DFT results

According to HSE06 hybrid DFT, Fe on Ga's site next to Li on Ga's site in β-Ga2O3 in C2/m (charge +1, spin 3, on the Ga site with 4 O at a mean 1.84 Å and the Ga site with 6 O at a mean 2.00 Å, about C1 symmetry, nucleus: Li with 4 O at 1.85 to 1.96 Å, part of the defect, 3.32 Å from the atom with the most spin) has a ⁷Li A-tensor eigenvalue with the smallest absolute value of 0.25 MHz, an intermediate-magnitude principal component of the ⁷Li HFC tensor of -0.98 MHz and a ⁷Li principal hyperfine coupling constant of largest magnitude of -1.47 MHz.